Calculated properties

compound; case; functional; remark; result
hydroxylated rutile SnO2(110) with 4.7 terminal OH and 4.7 μ-OH per nm²; "reaction O-Sn(NMe2)3* + O3 → O-Sn(NMe2)2(NMeCH2-OOOH)* (oxidant's insertion; following O-H* + Sn(NMe2)4 → O-Sn(NMe2)3* + HNMe2; the grafted Sn is bonded to one O and one OH of the surface), 1.29 nm² cell"; r²SCAN+rVV10; "an electron probably moves on adsorption; sensitive to the slab's thickness; the starting surface has a lower form; the surface has already gained unpaired spins"; ZPE correction to the adsorption energy of the unreacted adsorbed state 0.02 eV
initially bare 4H-SiC(11-20), after adsorbing 11.2 HF per nm²; 1.07 nm² cell; r²SCAN+rVV10; "a rebuilt layer, which a real surface needn't reach; this method missed its lab check on level shifts"; "valence band maximum of the slab's upper half relative to vacuum -7.29 eV; LUMO level of the upper half of the slab relative to vacuum -3.80 eV"
Ru thermal ALD process CpRu(CO)2Et/O2 on Ru(10-11); doses: 10 Pa for 2 s then 100 Pa for 10 s, with 5 s purges; a mean-field microkinetic model on optB88-vdW//rev-vdW-DF2 (worse than guessing on published processes); "this model missed its lab check; the model has no sink for the precursor's carbon, so any that stays limits growth; no sign that the precursor is stable; saturation is unsure, as dense layers rebuild the surface"; top of the ALD temperature window over a 50 to 400 °C sweep 400 °C
Ir(cod)Cp adsorbed on Ir(211) precovered with 7.7 NH per nm²; 1.82 nm² cell, cod: 1,5-cyclooctadiene; optB88-vdW//rev-vdW-DF2; the same calculation in rev-vdW-DF2 missed its lab check on clean surfaces; "formation energy (against Ir(cod)Cp(g)) -1.01 eV; adsorption energy difference from the bare surface (positive if weaker) 2.96 eV"
P migration along the N-terminated Cu(111)/TiN(111) coincidence interface; matched at 4:3 surface cells, rotated by 30°, TiN strained by -2.4% and -2.4%; RPBE; "the same calculation in r2SCAN missed its lab check; an idealized interface"; "activation energy for diffusion along [-101] (including any defect formation energy) 0.98 eV; activation energy for diffusion along [1-21] (including any defect formation energy) 0.98 eV; activation energy in the easiest direction minus the bulk value -0.32 eV; segregation-corrected activation energy difference, Qgb + E_seg − Q_bulk (easiest direction) -0.55 eV"
amorphous AlOF; ligand transfer F* + HCOOH → HCOO* + HF, which hands HCOO to a top Al atom (originally bonded to 4 F and 2 O), 1.39 nm² cell; HSE06-D3(BJ)//r²SCAN+rVV10; "not checked against measurements; one site of one small amorphous model; other bonds change too; the starting site has a lower form"; "pre-reaction adsorption energy, negative for a bound state -1.87 eV; final-state energy before desorption, relative to the separated reactants -0.32 eV"
α-cristobalite SiO2(101) surface with 4.9 single silanol groups per nm²; band of the O-H stretch of OH bonded to Hf (one mode per cell) at the reacting site after the step Hf-O-H* + GaMe3 → Hf-O-GaMe2* + CH4 (earlier: HfCl4 binds at O-H and loses Cl as HCl, then H2O replaces the grafted group's Cl with OH, releasing HCl (three times)), 1.6 nm² cell; r²SCAN+rVV10; "such values missed their lab check in r2SCAN+rVV10; the product may have lower forms"; "ω_harm 3856 cm-1; anharmonic frequency (Morse estimate) 3670 cm-1; harmonic wavenumber ν̃ of the deuterated analogue (D instead of H) 2809 cm-1"
β-Si3N4(0001) (6.0 NH2/nm², 6.0 NH/nm²); "Si atom (in a molecule with no bond to the surface; bonded to 3 O and C) of intact adsorbed (3-aminopropyl)triethoxysilane, coverage 0.67 per nm²"; HSE06 ΔSCF on r²SCAN+rVV10 geometries; not checked against measurements; core-level Si 2p3/2 binding-energy shift (relative to Si bonded to 3 O and C in gaseous APTES) -0.57 eV